Computed values

tolovkite (IrSbS) by MACE-MPA-0+D3(BJ) (machine-learned potential) => energy of formation -0.6 eV/atom
Ta2Pd4Au3 intermetallic (C2/m, #12) by MS1 (remark: doubtful: it includes the strain energy of another functional's geometry) => energy of formation -0.4 eV/atom
Pb4Si4Ge3C5 (Imm2, #44) by HSE (remark: doubtful: it includes the strain energy of another functional's geometry) => energy of formation 0.7 eV/atom
Ta2RuAl3 intermetallic (P63/mmc, #194) by optB88-vdW (remark: doubtful: it includes the strain energy of another functional's geometry) => energy of formation -0.4 eV/atom
La5IrGa2 (Pbam) by HSE (remark: doubtful: it includes the strain energy of another functional's geometry) => energy of formation -0.6 eV/atom
RbKAuBr4 (Pmmm) by GGA-PBEsol => energy of formation -1.2 eV/atom
Hf2Nb3MoN6 (Amm2) by GGA-PBEsol => energy of formation -1.3 eV/atom
tetragonal NbYO4 by GGA-PBEsol => energy of formation -3.2 eV/atom